Calculated properties

[r2SCAN+rVV10] unsupported (111) nanosheet comprising 5 cationic layers of orthorhombic Pbcn-ZrO2, both surfaces with 2 × (2 F in place of one O) per 48 Å² cell each, indexed to a 5.0 Å × 5.6 Å × 5.2 Å cell (remark: not checked against measurements; the Pbcn crystal isn't quite a minimum): surface excess stress parallel to the cell edge of length 7.22 Å (positive values indicate tension) = 0.71 N/m, surface stress perpendicular to the 7.22 Å cell edge (tensile positive) = 1.16 N/m, absolute off-diagonal component of the surface stress tensor, with one axis along the 7.22 Å cell edge = 0.34 N/m